Task: estimate the HSE06 with spin–orbit coupling result for holes in HfRh3B (space group Pm-3m).
Answer: Seebeck coefficient at 600 K (doping 1e+18 per cm³) -23 μV/K, Seebeck coefficient at 600 K (doping 1e+19 per cm³) 4 μV/K, Seebeck coefficient at 600 K (doping 1e+20 per cm³) 193 μV/K and Seebeck coefficient at 600 K (doping 1e+21 per cm³) 129 μV/K

Q: What does r2SCAN with spin–orbit coupling give for negative charge carriers (e⁻) in orthorhombic AuTe2I (space group Pmma, No. 51) (remark: The undoped crystal's own electrons and holes change the coefficient by 10 μV/K or more up to 10²⁰ per cm³ at 300 K, up to 10²¹ at 600 K and up to 10²¹ at 900 K, and the second set's often at heavier doping and lower temperature too. Those values, of which some even have their sign reversed, hang on the overlap, and on giving electrons and holes the same relaxation time. r2SCAN can close a real gap. HSE06 gives these bands no gap)?
A: The Seebeck coefficient at 600 K (doping 1e+18 per cm³) is 5 μV/K.

Q: What does HSE06 with spin–orbit coupling give for p-type transport in hexagonal In4Se3S (space group P63mc, No. 186)?
A: The Seebeck coefficient at 600 K (doping 1e+21 per cm³) is 28 μV/K.

Task: estimate the r2SCAN with spin–orbit coupling result for p-type transport in tetragonal rhodium molybdenum oxide (Rh2MoO6) (space group P42/mnm, No. 136) (remark: The undoped crystal's own electrons and holes change the coefficient by 10 μV/K or more up to 10²¹ per cm³ at 300 K, up to 10²¹ at 600 K and up to 10²¹ at 900 K, and the second set's often at heavier doping and lower temperature too. Those values, of which some even have their sign reversed, hang on the overlap, and on giving electrons and holes the same relaxation time. r2SCAN can close a real gap. HSE06 gives these bands a gap of 0.63 eV).
Answer: Seebeck coefficient at 600 K (doping 1e+18 per cm³) -7 μV/K and Seebeck coefficient at 600 K (doping 1e+20 per cm³) -4 μV/K

Task: estimate the HSE06 with spin–orbit coupling result for negative charge carriers (e⁻) in double perovskite LiLa2TaO6.
Answer: Seebeck coefficient at 600 K (doping 1e+18 per cm³) -697 μV/K, Seebeck coefficient at 600 K (doping 1e+19 per cm³) -499 μV/K, Seebeck coefficient at 600 K (doping 1e+20 per cm³) -305 μV/K and Seebeck coefficient at 600 K (doping 1e+21 per cm³) -131 μV/K

Q: What does r2SCAN with spin–orbit coupling give for negative charge carriers (e⁻) in monoclinic barium bismuth oxide (Ba5Bi2O10) (space group Cc, No. 9)?
A: The Seebeck coefficient at 600 K (doping 1e+18 per cm³) is -533 μV/K, the Seebeck coefficient at 600 K (doping 1e+19 per cm³) is -336 μV/K, the Seebeck coefficient at 600 K (doping 1e+20 per cm³) is -154 μV/K and the Seebeck coefficient at 600 K (doping 1e+21 per cm³) is -21 μV/K.

Task: estimate the HSE06 with spin–orbit coupling result for p-type transport in trigonal InAlTeO6 (space group P-31c, No. 163) (remark: The holes are so heavy that they may hop rather than move in bands, which the calculation assumes).
Answer: Seebeck coefficient at 600 K (doping 1e+18 per cm³) 896 μV/K, Seebeck coefficient at 600 K (doping 1e+19 per cm³) 698 μV/K, Seebeck coefficient at 600 K (doping 1e+20 per cm³) 499 μV/K and Seebeck coefficient at 600 K (doping 1e+21 per cm³) 302 μV/K

Task: estimate the r2SCAN with spin–orbit coupling result for electrons in CuP10 (space group P-1) (remark: The undoped crystal's own electrons and holes change the coefficient by 10 μV/K or more up to 10¹⁸ per cm³ at 900 K, and the second set's often at heavier doping and lower temperature too. Those values hang on the gap, and on giving electrons and holes the same relaxation time. r2SCAN usually makes a gap too narrow. HSE06 gives these bands a gap of 1.67 eV).
Answer: Seebeck coefficient at 600 K (doping 1e+21 per cm³) -75 μV/K

Task: estimate the HSE06 with spin–orbit coupling result for p-type transport in hexagonal cadmium sulfide (CdS) (space group P63mc, No. 186).
Answer: Seebeck coefficient at 600 K (doping 1e+18 per cm³) 666 μV/K, Seebeck coefficient at 600 K (doping 1e+19 per cm³) 469 μV/K and Seebeck coefficient at 600 K (doping 1e+21 per cm³) 117 μV/K

Q: What does HSE06 with spin–orbit coupling give for p-type transport in rhombohedral Bi2TeS2 (space group R3m, No. 160)?
A: The Seebeck coefficient at 600 K (doping 1e+18 per cm³) is 42 μV/K.

Q: What does r2SCAN with spin–orbit coupling give for p-type transport in rhombohedral Bi2Ge3Te6 (space group R3m, No. 160) (remark: The undoped crystal's own electrons and holes change the coefficient by 10 μV/K or more up to 10²⁰ per cm³ at 300 K, up to 10²⁰ at 600 K and up to 10²⁰ at 900 K, and the second set's often at heavier doping and lower temperature too. Those values, of which some even have their sign reversed, hang on the overlap, and on giving electrons and holes the same relaxation time. r2SCAN can close a real gap. HSE06 gives these bands no gap)?
A: The Seebeck coefficient at 600 K (doping 1e+19 per cm³) is -17 μV/K.

Q: What does HSE06 with spin–orbit coupling give for electrons in HfGeTe (space group P4/nmm)?
A: The Seebeck coefficient at 600 K (doping 1e+18 per cm³) is -4 μV/K, the Seebeck coefficient at 600 K (doping 1e+19 per cm³) is -4 μV/K and the Seebeck coefficient at 600 K (doping 1e+20 per cm³) is -3 μV/K.

Q: What does r2SCAN with spin–orbit coupling give for electrons in Ge2Sb2Se5 (space group P-3m1) (remark: The undoped crystal's own electrons and holes change the coefficient by 10 μV/K or more up to 10¹⁹ per cm³ at 600 K and up to 10¹⁹ at 900 K, and the second set's often at heavier doping and lower temperature too. Those values, of which some even have their sign reversed, hang on the gap, and on giving electrons and holes the same relaxation time. r2SCAN usually makes a gap too narrow. HSE06 gives these bands a gap of 0.38 eV)?
A: The Seebeck coefficient at 600 K (doping 1e+21 per cm³) is -84 μV/K.

Task: estimate the r2SCAN with spin–orbit coupling result for negative charge carriers (e⁻) in rhombohedral Sb8Te9 (space group R-3m, No. 166) (remark: The undoped crystal's own electrons and holes change the coefficient by 10 μV/K or more up to 10¹⁹ per cm³ at 300 K, up to 10²⁰ at 600 K and up to 10²⁰ at 900 K, and the second set's often at heavier doping and lower temperature too. Those values, of which some even have their sign reversed, hang on the overlap, and on giving electrons and holes the same relaxation time. r2SCAN can close a real gap. HSE06 gives these bands no gap).
Answer: Seebeck coefficient at 600 K (doping 1e+19 per cm³) 6 μV/K

Task: estimate the HSE06 with spin–orbit coupling result for p-type transport in orthorhombic copper cobalt zirconium sulfide (CuCoZrS4) (space group Imma, No. 74).
Answer: Seebeck coefficient at 600 K (doping 1e+18 per cm³) 639 μV/K, Seebeck coefficient at 600 K (doping 1e+19 per cm³) 443 μV/K, Seebeck coefficient at 600 K (doping 1e+20 per cm³) 253 μV/K and Seebeck coefficient at 600 K (doping 1e+21 per cm³) 94 μV/K

Q: What does r2SCAN with spin–orbit coupling give for holes in Zn2InGaO5 (space group P63/mmc)?
A: The Seebeck coefficient at 600 K (doping 1e+18 per cm³) is 791 μV/K, the Seebeck coefficient at 600 K (doping 1e+19 per cm³) is 592 μV/K, the Seebeck coefficient at 600 K (doping 1e+20 per cm³) is 395 μV/K and the Seebeck coefficient at 600 K (doping 1e+21 per cm³) is 203 μV/K.

Task: estimate the r2SCAN with spin–orbit coupling result for electrons in Sr6Bi2O11 (space group P1).
Answer: Seebeck coefficient at 600 K (doping 1e+18 per cm³) -518 μV/K, Seebeck coefficient at 600 K (doping 1e+19 per cm³) -321 μV/K, Seebeck coefficient at 600 K (doping 1e+20 per cm³) -143 μV/K and Seebeck coefficient at 600 K (doping 1e+21 per cm³) -28 μV/K

Task: estimate the HSE06 with spin–orbit coupling result for p-type transport in tetragonal BaHfOS2 (space group P4/mmm, No. 123).
Answer: Seebeck coefficient at 600 K (doping 1e+20 per cm³) 268 μV/K

Q: What does HSE06 with spin–orbit coupling give for negative charge carriers (e⁻) in monoclinic tantalum selenide (TaSe3) (space group P21/m, No. 11)?
A: The Seebeck coefficient at 600 K (doping 1e+18 per cm³) is 18 μV/K.

Task: estimate the HSE06 with spin–orbit coupling result for holes in ZrAs2 (space group Pnma).
Answer: Seebeck coefficient at 600 K (doping 1e+20 per cm³) -3 μV/K

Task: estimate the r2SCAN with spin–orbit coupling result for p-type transport in orthorhombic tantalum nickel boride (TaNiB2) (space group Pnma, No. 62) (remark: The undoped crystal's own electrons and holes change the coefficient by 10 μV/K or more up to 10²¹ per cm³ at 300 K, up to 10²¹ at 600 K and up to 10²¹ at 900 K, and the second set's often at heavier doping and lower temperature too. Those values hang on the overlap, and on giving electrons and holes the same relaxation time. r2SCAN can close a real gap. HSE06 gives these bands no gap).
Answer: Seebeck coefficient at 600 K (doping 1e+20 per cm³) 3 μV/K

Q: What does HSE06 with spin–orbit coupling give for negative charge carriers (e⁻) in tetragonal Ba5Sb2OSe (space group P4/mmm, No. 123)?
A: The Seebeck coefficient at 600 K (doping 1e+18 per cm³) is -440 μV/K, the Seebeck coefficient at 600 K (doping 1e+19 per cm³) is -248 μV/K and the Seebeck coefficient at 600 K (doping 1e+20 per cm³) is -97 μV/K.

Q: What does HSE06 with spin–orbit coupling give for p-type transport in triclinic calcium bismuth fluoride (CaBi2F12) (space group P-1, No. 2) (remark: The holes are so heavy that they may hop rather than move in bands, which the calculation assumes)?
A: The Seebeck coefficient at 600 K (doping 1e+18 per cm³) is 908 μV/K, the Seebeck coefficient at 600 K (doping 1e+19 per cm³) is 710 μV/K, the Seebeck coefficient at 600 K (doping 1e+20 per cm³) is 512 μV/K and the Seebeck coefficient at 600 K (doping 1e+21 per cm³) is 314 μV/K.

Q: What does r2SCAN with spin–orbit coupling give for p-type transport in orthorhombic Sr2SnS3F2 (space group Pnma, No. 62)?
A: The Seebeck coefficient at 600 K (doping 1e+18 per cm³) is 736 μV/K, the Seebeck coefficient at 600 K (doping 1e+19 per cm³) is 538 μV/K, the Seebeck coefficient at 600 K (doping 1e+20 per cm³) is 343 μV/K and the Seebeck coefficient at 600 K (doping 1e+21 per cm³) is 169 μV/K.